Simulation summary

- AlGaN2 [P3m1]: DFT-LDA (remark: doubtful: it includes the strain energy of another functional's geometry) formation energy -1.19 eV per atom
- Sr2TiSnO6 [I4/m]: DFT (PBE) formation energy -2.66 eV per atom